DFT (LDA) gives Bi substituting for Pb (4-fold site) in Pb7F12Br2 in P-6 (1 in 14) (remark: doubtful: the cell's symmetry or starting geometry may have kept it from a lower structure) a substitution energy of 2.15 eV.

hybrid DFT (HSE06) predicts that the point defect Fe_Pd in a sheet of PdGeS3 (substituted fraction x = 1/4) (remark: doubtful: it includes the strain energy of another functional's geometry) has a substitution energy of 0.98 eV.